* beta-germanium(IV) nitride: r2SCAN meta-GGA (remark: doubtful: two programs disagree under PBEsol) κl,avg (300 K) 58.75 W m⁻¹ K⁻¹, lattice thermal conductivity κ⊥ (normal to c) at 300 K 37.70 W m⁻¹ K⁻¹, κph ∥ c at 300 K 100.9 W m⁻¹ K⁻¹, average κL at 300 K (isotopically pure) 68.34 W m⁻¹ K⁻¹
* ordered Sr₀.₅Ca₀.₅MoO₄ (space group I-4): DFT (PBEsol) arithmetic mean of the Voigt and Reuss shear moduli 34.51 GPa, Hill-averaged Young's modulus 89.90 GPa, frequency of the highest optical mode at Γ in the computed cell 886.5 cm-1, formation energy referenced to the I41/a phases of SrMoO₄ and CaMoO₄ 7.241 meV per atom, VRH Poisson's ratio 0.302, polycrystalline longitudinal sound velocity 5.167 km/s